Calculated properties

AlVO₄ (aluminium orthovanadate) (space group F-43m), at 6 gigapascals by LDA+U -> volume 19.9 Å³ per atom
Hf₂Ir (space group I4/mcm) by r2SCAN+SOC -> volume 19.8 Å³ per atom
MgSc2In (space group P4/mmm) by SG4 -> volume 21.9 Å³ per atom
MgCd₅Zn₄Sn₂ (space group I4/mmm) by r2SCAN+rVV10 -> volume 19.8 Å³ per atom
YAgS2 (space group P3m1) by DFT (PBEsol) -> volume 22.3 Å³ per atom
V₃Mo₃Si₂ (space group R32) by MACE-MPA-0 (machine-learned potential) -> volume 13.9 Å³ per atom
TiRhPdAg (space group Pmmm) by HSE06 hybrid DFT -> volume 14.9 Å³ per atom
SbAs₃N₄O₄ (space group P1) by DFT (PBEsol) -> volume 16.2 Å³ per atom